DFT results

formula & method & remark & migration energy of the O interstitial [eV] \\
\hline
O diffusion in bulk Ru & r2SCAN meta-GGA & this method missed its lab check & 1.13 \\